formula, space group, case, theory, result
Ca3Cu2O5, "Immm, #71", -, SOGGA11, DOS near EF (about ±0.4 eV) 0.197 states/eV per atom
TiIrZnGa, F-43m, "(110) surface, 6.5 Å film", r2SCAN meta-GGA, mean distance to the closest neighbouring atom 2.538 angstrom; film thickness measured between the outermost atomic centers 5.242 angstrom; minimum interatomic distance 2.484 angstrom
orthorhombic PtSi, -, "Sc replacing Pt (ScPt), 1 out of 16", r2SCAN meta-GGA, DOS near EF (about ±0.4 eV) 0.271 states/eV per atom
In3Mg5Sr2, "P-4m2, #115", -, r²SCAN+SOC, DOS near EF (about ±0.4 eV) 0.443 states/eV per atom
GaInO3 II, -, "Be replacing Ga (BeGa), 1 out of 6", DFT (PBEsol), calculated energy gap between occupied and unoccupied states 0.000 eV
CdHg4Se2Te3, I-4m2, "(100) surface, 9.0 Å film", DFT (PBEsol), conduction band minimum below the vacuum level 4.5 eV
CuS4SrTa, "P21/m, #11", -, HSE06 hybrid DFT, calculated smallest valence-to-conduction band gap at the same k-point 3.080 eV
Sr2PtI, P21/m, "(100) surface, 12.3 Å film", HSE06 hybrid DFT, work function φ 2.2 eV
N2PbTi4Zn, "P-6m2, #187", "Co replacing Ti (CoTi) (site 2 of 2), 1 out of 16", r²SCAN+rVV10, substitution energy 2.8 eV
O11SrTa4, "P6322, #182", "Cr replacing Ta (CrTa) (site 1 of 2), 1 out of 8", r²SCAN+rVV10, total spin moment per cell 1 μ_B; maximum site-projected spin moment 1.048 μ_B
Ba3MnSb2O6, P-3m1, "(10-10) surface, 10.0 Å film", PBEsol+DMFT, calculated electronic band gap 1.7 eV
V2Pt3, I4/mmm, "Ir substituting for Pt (next to 8 Pt and 4 V), 1 in 15", r2SCAN meta-GGA, lattice parameter a 2.711 angstrom; unit-cell parameter c 19.36 angstrom; avg. dopant–NN distance (12 neighbors) 2.738 angstrom; ΔV/V (per-atom volumes) -0.234 %